Computed values

DFT-PBEsol predicts that monoclinic PtPdAu2 (space group No. 10) (+0.75% uniaxial deformation along [100]) has a longest Pd–X distance (X = first-shell neighbor) of 2.831 Å and a ⟨ε_⊥⟩ of -0.272 %.

DFT-PBEsol gives orthorhombic MnFePd3Ni3 (space group No. 25) (+2.4% uniaxial deformation along [001]) a longest Pd–X distance (X = first-shell neighbor) of 2.678 Å and a ⟨ε_⊥⟩ of -0.863 %.

DFT-PBEsol predicts that orthorhombic PdNi2 (space group No. 71) ((010) in-plane biaxial strain of +2%) has a longest Pd–X distance (X = first-shell neighbor) of 2.657 Å and a lattice strain perpendicular to the (010) planes of -2.899 %.

DFT-PBE gives monoclinic PdNiSi2 (space group No. 4) ((010) in-plane biaxial strain of -1%) a longest Pd–X distance (X = first-shell neighbor) of 3.088 Å and a lattice strain perpendicular to the (010) planes of 1.700 %.